{"compound": "near-interface Ge dangling bond backed by three Ge, HfO2 on Ge(001)", "system": "0.7 Å into the Ge from interface 2, the lower (001) face of Ge against HfO2, total charge -1, reaction: Ge-H + H in a bond of the channel → bare Ge + H2", "method": "r2SCAN + harmonic transition-state theory", "remark": "one path at one site in one model; the bonds that change differ from those named; only H's modes are counted; no tunnelling; not checked against measurements", "k_H/k_D for the forward reaction at 125 °C": 2.9, "k_H/k_D for the forward reaction at 400 °C": 2.0, "hydrogen/deuterium rate ratio of the back reaction at 125 °C": 3.2, "hydrogen/deuterium rate ratio of the back reaction at 400 °C": 2.5}
{"compound": "regular Si-O bond adjacent to the Si4O5N2/Si(001) interface", "system": "1.4 Å into the amorphous Si4O5N2 from interface 1, total charge 0, reaction: among the atoms of Si-O + H2O, a step that breaks O-H and forms Si-O and O-H", "method": "r2SCAN + harmonic transition-state theory", "remark": "one path at one site in one model; a more direct path may be much lower; only H's modes are counted; no tunnelling; not checked against measurements", "k_H/k_D for the forward reaction at 125 °C": 3.5, "k_H/k_D for the forward reaction at 400 °C": 2.4, "hydrogen/deuterium rate ratio of the back reaction at 125 °C": 3.0, "hydrogen/deuterium rate ratio of the back reaction at 400 °C": 2.1}